crystal & space group & system & method & electronic density of states near the Fermi level (within about 0.4 eV) [states/eV per atom] \\
\hline
FeMo4CoAl6 & No. 38 & - & rev-vdW-DF2 & 0.849 \\
Ti3C2Si & No. 194 & +2.25% shear strain between [11-20] and [0001] & HSE06 & 0.254 \\